Simulation summary

Crystal  System  Method  Remark  Mean net Bader charge of surface O coordinated to 3 metal atoms [e]  Average bond length d_avg between surface OH and its 3 coordinating cations [Å]  Average Bader charge on surface OH groups coordinated to 3 metal atoms [e]
a free-standing (100) film of 8 cation layers cut from tetragonal (P42/nmc) Hf0.5Zr0.5O2  indexed on a 3.6 × 3.6 × 5.2 Å cell, Hf and Zr in alternate planes, with 3 NH3 taken up on each face per 37 Å² cell  r2SCAN+rVV10  not checked against measurements  -1.32  2.43  -0.72